r2SCAN gives La dissolved in Pd₂Si (P6̄2m) (element-rich limits at μi = μi(pure element) or where a vacancy formation energy reaches zero, other compounds neglected) (remark: this method missed its lab check; this route is in doubt) an equilibrium activation energy of diffusion by Pd vacancies, from its most stable site (Pd-rich) of 4.00 eV and an equilibrium activation energy of diffusion by Pd vacancies, from its most stable site (Si-rich) of 1.30 eV.